Task: estimate the RPBE//rev-vdW-DF2 result for the decomposition of adsorbed SiHCl₃ to adsorbed SiCl₃ and adsorbed H on silicon-terminated tetragonal MoSi₂(112) with 16.9 extra silicon atoms preadsorbed per square nanometer (1.24 nm² cell) (remark: the surface itself rearranges; the layer rearranges into a lower form than its reference; the layer has a lower arrangement that the search missed; counts from the reactant's rearranged layer; the reactant is unbound in this method, so this means little).
Answer: activation barrier relative to the adsorbed reactant 0.55 eV

Q: What does RPBE//rev-vdW-DF2 give for the reaction IrCl(CO)3* → IrCl(CO)2* + CO* on Si-terminated IrSi(011) (axes b < a < c) precovered with 7.6 Cl per nm² (1.57 nm² cell) (remark: a bond is so stretched that an adsorbate may be little more than its pieces; the layer rearranges into a higher form than its reference, and a lower one may exist; an adsorbed state may be short-lived; it may split as it lands; the reactant is unbound in this method, so this means little)?
A: The activation barrier relative to the adsorbed reactant is 0.48 eV.

Q: What does RPBE//rev-vdW-DF2 give for Ru(CO)₅* → Ru(CO)₄* + CO* on Ru(0001) precovered with 10.1 H atoms/nm² (1.59 nm² cell) (remark: a ligand is bound by another atom than usual; an adsorbed state may be short-lived; it may split as it lands; the search may have missed a lower arrangement of the layer; the top lies below the separated reactants or products)?
A: The activation barrier relative to the adsorbed reactant is -0.16 eV.

Task: estimate the r²SCAN+rVV10//rev-vdW-DF2 result for the reaction AlH3(N(CH3)3)* → AlH3* + N(CH3)3* on Al-terminated RuAl(100) precovered with 1.9 chd per nm² (1.61 nm² cell, chd: 1,3-cyclohexadiene) (remark: the same calculation in rev-vdW-DF2 missed its lab check on clean surfaces' barriers; only an estimate, as no saddle converged).
Answer: activation barrier relative to the adsorbed reactant 1.19 eV and TS energy vs. gas-phase reactant -1.33 eV

Q: What does optB88-vdW//rev-vdW-DF2 give for decomposition of surface-bound BH₂OC(CH₃)(CHC(CH₃)(O)) to adsorbed acetylacetonate and adsorbed BH₂ on iridium (100) (acac: acetylacetonate) (remark: the same calculation in rev-vdW-DF2 missed its lab check; a bond is so stretched that an adsorbate may be little more than its pieces; a lower, chelated state may have been missed; the barrier may be far too high, as the path may not begin at the reactant's lowest pose; a reactant or product has no intact minimum; further bonds break past the saddle)?
A: The activation barrier relative to the adsorbed reactant is 1.38 eV.

Q: What does r²SCAN+rVV10//rev-vdW-DF2 give for the loss of one Cl atom from adsorbed MoCl₄ to the Mo(110) surface, leaving MoCl₃* and Cl*, at a C₂H₅ precoverage of 3.6 per nm² (1.12 nm² cell) (remark: the same calculation in rev-vdW-DF2 missed its lab check on clean surfaces' barriers; it may split as it lands; further bonds break past the saddle)?
A: The activation barrier relative to the adsorbed reactant is 0.33 eV.

Task: estimate the rev-vdW-DF2 result for the reaction Mo(cyclo[CCHCHCHCH])(Cp)* → Mo(Cp)* + cyclo[CCHCHCHCH]* on Si-terminated Mo5Si3(110) (remark: this method missed its lab check).
Answer: activation barrier relative to the adsorbed reactant 0.86 eV

Task: estimate the RPBE//rev-vdW-DF2 result for HCHO(a) → CH₂(a) + O(a) on the Al-terminated (100) face of NiAl.
Answer: activation barrier relative to the adsorbed reactant 0.71 eV and TS energy vs. gas-phase reactant -1.33 eV

Task: estimate the RPBE//rev-vdW-DF2 result for the elementary step Hf(NH₂)F* → Hf(NH₂)* + F* at the Hf/N-terminated (100) surface of HfN.
Answer: activation barrier relative to the adsorbed reactant 1.63 eV

Task: estimate the rev-vdW-DF2 result for the CH₃CH(CH₃)O ligand dissociation Ti(CH₃CH(CH₃)O)4* → Ti(CH₃CH(CH₃)O)3* + CH₃CH(CH₃)O* on the Si-terminated (111) surface of C54 TiSi₂ at an Cl precoverage of 7.7 nm⁻² (1.82 nm² cell) (remark: this method missed its lab check on clean surfaces' barriers; the surface itself rearranges; an adsorbed state may be short-lived; the layer rearranges into a higher form than its reference, and a lower one may exist; may include a further rebuilding of the surface).
Answer: activation barrier relative to the adsorbed reactant 0.83 eV

Task: estimate the optB88-vdW//rev-vdW-DF2 result for hfac ligand loss on Cu(111) (AlH(hfac)* → AlH* + hfac*) (hfac: hexafluoroacetylacetonate) (remark: the same calculation in rev-vdW-DF2 missed its lab check; a much lower path may exist).
Answer: activation barrier relative to the adsorbed reactant 2.52 eV

Q: What does optB88-vdW//rev-vdW-DF2 give for the reaction Zr(C2H5)Cp2Cl* → Zr(C2H4)Cp2Cl* + H* on Al-terminated D023-ZrAl3(110) (remark: the same calculation in rev-vdW-DF2 missed its lab check)?
A: The activation barrier relative to the adsorbed reactant is 0.99 eV.

Task: estimate the RPBE//rev-vdW-DF2 result for the dissociation step *cyclo[CH(SiCl₂)CHCHCHCH] → *C5H5 + *SiCl₂ on HfSi(210) (Si-terminated, axes b < c < a).
Answer: activation barrier relative to the adsorbed reactant 0.47 eV

Task: estimate the r²SCAN+rVV10//rev-vdW-DF2 result for the elementary step SiHI₂* → SiHI* + I* at the Co/Si-terminated (110) surface of CoSi₂ (remark: the same calculation in rev-vdW-DF2 missed its lab check).
Answer: activation barrier relative to the adsorbed reactant 0.03 eV

Task: estimate the rev-vdW-DF2 result for SiH₃N(CH₃)₂(ads) → SiH₂N(CH₃)₂(ads) + H(ads) on RhSi(011) (MnP structure, b < a < c), Si termination, Si precoverage 12.6 nm⁻² (1.58 nm² cell) (remark: this method missed its lab check on clean surfaces' barriers; the search may have missed a lower arrangement of the layer).
Answer: activation barrier relative to the adsorbed reactant 0.35 eV and TS energy vs. gas-phase reactant -0.49 eV

Q: What does rev-vdW-DF2 give for dissociation of adsorbed Si₂H₆ into adsorbed SiH₃SiH₂ and adsorbed H on Ni-terminated δ-Ni₂Si(100), axes ordered b < a < c, at a PF₃ precoverage of 2.9 nm⁻² (1.05 nm² cell) (remark: this method missed its lab check on clean surfaces' barriers; the layer rearranges into a higher form than its reference, and a lower one may exist; it may split as it lands)?
A: The activation barrier relative to the adsorbed reactant is 0.02 eV.